Calculated properties

With PBEsol, we obtain for V substituting for Ti (site 2 of 3) in Ti4Mo3Al9 (P4/mmm) (1 in 8) a substitution energy of 0.45 eV.
With LDA, we obtain for a neutral Sc vacancy (site 2 of 2) in Sc3GaAl2N6 (P-3m1) (48-atom cell) (remark: doubtful: the moment doesn't fit the electron count, so bands are partly filled on this k-mesh) a net spin moment of the cell of 1.449 μB and a largest spin moment on one atom of 0.170 μB.
With MACE-MPA-0 (machine-learned potential), we obtain for Pb3Ti2SnO9 (Cm, monoclinic) a formation energy of -2.15 eV/atom.
Calculations on a MgSbSe2Br(110) slab (C2/m, monoclinic) (11.3 Å thick layer) with HSE06 yield an electron affinity of 3.94 eV.
Calculations on the H_O defect (next to 2 Zr) in Pb2ZrTiO6 (Cm, monoclinic) (on 1 of 18 sublattice sites) with HSE06 (remark: doubtful: the cell isn't fully relaxed) yield a substitution energy of 4.41 eV.
Calculations on Ag6Mo2O7F3Cl (P3m1, trigonal) with HSE06 yield a calculated widest gap near the Fermi level of 3.134 eV and a calculated gap between filled and empty levels of 3.134 eV.
Calculations on an Ir2Rh7(11-20) slab (P-31m, trigonal) (9.3 Å thick layer) with r2SCAN-L yield a work function of 4.85 eV.
With r2SCAN, we obtain for a Cs2MoOCl5(100) slab (I4mm, tetragonal) (7.2 Å thick layer) an ionization potential of 5.97 eV.
With HSE06, we obtain for a Zr6PdIn(100) slab (I4/mmm, tetragonal) (4.4 Å thick layer) a density of states within about 0.2 eV of the Fermi level of 0.704 states/eV per atom.
With PBEsol, we obtain for a neutral S vacancy (site 2 of 5) in a sheet of Sn4GeS5Se5 (30-atom cell) (remark: doubtful) an ionization potential of 5.96 eV.
With r2SCAN, we obtain for the Zn_Cu defect in Mg4La2PtCu (Amm2, orthorhombic) (on 1 of 4 sublattice sites) a substitution energy of -0.13 eV.
Calculations on Ga6AlP5As2 (Cm, monoclinic) with HSE12 yield a calculated widest gap near the Fermi level of 2.342 eV and a calculated gap between filled and empty levels of 2.342 eV.
With r2SCAN+D3(BJ), we obtain for the Ga_i^0 defect in Ga8Te4SeS3 (Pm, monoclinic) (32-site supercell, all Δμ = 0 relative to the elemental phases) (remark: doubtful) a formation energy of 1.65 eV.
Calculations on Ti6CO2 (P-31m, trigonal) with r2SCAN yield a lattice constant a of 5.192 Å and a lattice constant c of 4.792 Å.
With SOGGA11, we obtain for the V_Sn^0 defect in SnSi5CGe5 (Pmm2, orthorhombic) (48 atoms per supercell) a density of states within about 0.4 eV of the Fermi level of 0.144 states/eV per atom.
Calculations on the Sn_Se^0 defect (site 2 of 3) in Hf3SnSe8 (P2/m, monoclinic) (24 atoms per supercell) with HSE06+D3(BJ) yield a calculated widest gap near the Fermi level of 0.731 eV and a calculated gap between filled and empty levels of 0.731 eV.
With HSE06, we obtain for a ZrVSe4(001) slab (P2_1, monoclinic) (13.1 Å thick layer) a calculated band gap of 0.00 eV.
With OFR2, we obtain for a ReO3(10-10) slab (P6/mmm, hexagonal) (15.4 Å thick layer) a density of states within about 0.2 eV of the Fermi level of 0.246 states/eV per atom.
With HSE12s, we obtain for a ScCr2Te4(010) slab (C2/m, monoclinic) (9.9 Å thick layer) a work function of 5.01 eV.
Calculations on Ti2TlInSn2 (Pm, monoclinic) with PBEsol yield a density of states within about 0.4 eV of the Fermi level of 0.610 states/eV per atom.
With r2SCAN, we obtain for Ti6GeSi2 (P-62m, hexagonal) a volume of 15.9 Å³/atom.
With HSE06, we obtain for the V_S^0 defect (site 3 of 5) in Mg2Cd4S5Se (Cm, monoclinic) (36 atoms per supercell) a calculated widest gap near the Fermi level of 2.818 eV and a calculated gap between filled and empty levels of 2.818 eV.
Calculations on ScTiCu4InGa (P4/mmm, tetragonal) with PBEsol yield a volume of 15.1 Å³/atom.
Calculations on MnFe3Co2Si2 (P-4m2, tetragonal) with PBEsol yield a magnetic moment of 1.12 μB/atom.